An O atom (bonded to 2 In, 1 Ga and 1 Zn; 3.45 Å from the defect) at an O vacancy (charge +2; the missing O was bonded to 1 In, 2 Ga and 1 Zn; nearest metals Ga at 2.1 Å, Ga at 2.2 Å, In at 2.5 Å, Zn at 2.8 Å and Ga at 3.7 Å) in low-density a-InGaZnO4 model with ρ = 5.53 g·cm⁻³ was studied in r2SCAN (remark: not checked against measurements; a learned potential made the glass; without the cell's charged background, about 0.2 eV higher per unit of positive charge; with the core hole its sign may differ), where its O 1s XPS binding energy shift (initial-state approximation) referenced to the mean of all O sites in the defect-free film equals 0.57 eV and its O 1s BE shift (initial state only, same atom, defective minus pristine) equals 0.10 eV.